ScSb (space group Pm-3m) by rSCAN -> electronic density of states near the Fermi level (within about 0.2 eV) 1.028 states/eV per atom, average electron speed at the Fermi level 3.155 10⁵ m/s
Mg4Pt2Ag (space group R-3m) by rev-vdW-DF2 -> electronic density of states near the Fermi level (within about 0.2 eV) 0.351 states/eV per atom
AgPd5 (space group C2/m) by optB88-vdW -> electronic density of states near the Fermi level (within about 0.2 eV) 1.684 states/eV per atom
Hf6TaZr (space group Amm2) by PBEsol -> electronic density of states near the Fermi level (within about 0.2 eV) 0.967 states/eV per atom, G_VRH 34.91 GPa, Young's modulus (Voigt–Reuss–Hill average) 95.24 GPa, Hill-averaged Poisson ratio 0.364, polycrystalline longitudinal sound velocity 3.519 km/s, polycrystalline shear wave velocity 1.628 km/s
Pd2BaSb2 (space group I4/mmm), +3.6% [100] uniaxial strain, lateral dimensions fixed by PBEsol -> electronic density of states near the Fermi level (within about 0.2 eV) 0.424 states/eV per atom, E_strained − E_unstrained 12.04 meV per atom, stress along the uniaxial loading direction (positive for tension) 4.306 GPa
HfZr3N4 (space group C2/m), -1.5% uniaxial strain along [100] by PBEsol -> electronic density of states near the Fermi level (within about 0.2 eV) 0.310 states/eV per atom, E_strained − E_unstrained 2.913 meV per atom, stress along the uniaxial loading direction (positive for tension) -5.060 GPa
rock-salt CdSe, +1.5% [001] uniaxial strain, lateral dimensions fixed by OFR2 -> electronic density of states near the Fermi level (within about 0.2 eV) 0.261 states/eV per atom, average electron speed at the Fermi level 3.521 10⁵ m/s, E_strained − E_unstrained 1.307 meV per atom, stress along the uniaxial loading direction (positive for tension) 1.730 GPa
FeMn4Ta5 (space group P4/mmm), at p = 16 GPa by r²SCAN -> electronic density of states near the Fermi level (within about 0.2 eV) 0.338 states/eV per atom, spin polarization near the Fermi level 43.29 %, max. atomic spin moment ms 1.199 Bohr magnetons
CoVGe2 (space group P4/nmm), under biaxial strain of +0.5% in the (001) plane by r²SCAN -> electronic density of states near the Fermi level (within about 0.2 eV) 0.700 states/eV per atom, E_strained − E_unstrained 0.713 meV per atom, mean in-plane stress (negative in compression) 1.599 GPa
InGaTe3 (space group R3m) by r2SCAN+D3(BJ) -> electronic density of states near the Fermi level (within about 0.2 eV) 0.281 states/eV per atom
Zn7Pt (space group Fm-3m), under biaxial strain of +0.5% in the (110) plane by PBEsol -> electronic density of states near the Fermi level (within about 0.2 eV) 0.231 states/eV per atom
Ni2Li7 (space group P-31m), in the Li7Au2 lattice by PBEsol -> electronic density of states near the Fermi level (within about 0.2 eV) 0.642 states/eV per atom
hexagonal Sb2Te (space group P-3m1), +3% uniaxial strain along [11-20] by OFR2 -> electronic density of states near the Fermi level (within about 0.2 eV) 0.075 states/eV per atom
In2B2NAs3 (space group Amm2) by MVS -> electronic density of states near the Fermi level (within about 0.2 eV) 0.366 states/eV per atom
Sr2TiNbO6 (space group Fm-3m) by HSE06 -> electronic density of states near the Fermi level (within about 0.2 eV) 0.165 states/eV per atom
CGe2Si5 (space group Pmm2) by SCAN+rVV10 -> electronic density of states near the Fermi level (within about 0.2 eV) 0.034 states/eV per atom
NiCoGe2Si2 (space group R3m) by WC -> electronic density of states near the Fermi level (within about 0.2 eV) 0.229 states/eV per atom
V2RhPt (space group P4/mmm) by LDA -> electronic density of states near the Fermi level (within about 0.2 eV) 0.972 states/eV per atom, average electron speed at the Fermi level 3.822 10⁵ m/s
Mg6BiSbN (space group F-43m), +2% biaxial strain in the (001) plane by LDA -> electronic density of states near the Fermi level (within about 0.2 eV) 0.355 states/eV per atom
CrW3B4 (space group Imm2), uniaxial strain ε = +0.75% along [100] by r²SCAN -> electronic density of states near the Fermi level (within about 0.2 eV) 0.402 states/eV per atom, E_strained − E_unstrained 0.792 meV per atom, stress along the uniaxial loading direction (positive for tension) 3.432 GPa
Au2CdGeS4 (space group Amm2) by SCAN -> electronic density of states near the Fermi level (within about 0.2 eV) 0.174 states/eV per atom
Rh3HfZr2 (space group Immm) by BEEF-vdW -> electronic density of states near the Fermi level (within about 0.2 eV) 0.490 states/eV per atom
Al4NiPt2Ru (space group Cmmm), under biaxial strain of +1% in the (010) plane by r²SCAN -> electronic density of states near the Fermi level (within about 0.2 eV) 0.380 states/eV per atom, E_strained − E_unstrained 1.395 meV per atom, mean in-plane stress (negative in compression) 1.383 GPa
Sn3In5 (space group P4/mmm) by TM (remark: doubtful) -> electronic density of states near the Fermi level (within about 0.2 eV) 0.432 states/eV per atom
TiZrNi2 (space group C2/m), at p = 7.5 GPa by v2-sregTM -> electronic density of states near the Fermi level (within about 0.2 eV) 0.602 states/eV per atom
SnIrSSe3 (space group Pm) by rev-vdW-DF2 -> electronic density of states near the Fermi level (within about 0.2 eV) 0.452 states/eV per atom
V3WP4 (space group Pm) by HISS -> electronic density of states near the Fermi level (within about 0.2 eV) 0.370 states/eV per atom
BiAg6Au2 (space group Immm) by WC (remark: doubtful) -> electronic density of states near the Fermi level (within about 0.2 eV) 0.264 states/eV per atom
cubic FeBaO3, uniaxial strain ε = +1.2% along [111] by LDA -> electronic density of states near the Fermi level (within about 0.2 eV) 0.253 states/eV per atom, spin polarization near the Fermi level -24.25 %, max. atomic spin moment ms 2.756 Bohr magnetons
Cd5Ni2Zr (space group I4/mmm), in the ZrNi2Al5 lattice by PBEsol -> electronic density of states near the Fermi level (within about 0.2 eV) 0.622 states/eV per atom
Al3AgIn4 (space group P4/mmm) by r²SCAN -> electronic density of states near the Fermi level (within about 0.2 eV) 0.368 states/eV per atom
CdCuGe2As4 (space group I-4) by HSE06 (remark: doubtful: the average over energy may be far from the value at the Fermi level itself, and can even change the other way) -> electronic density of states near the Fermi level (within about 0.2 eV) 0.406 states/eV per atom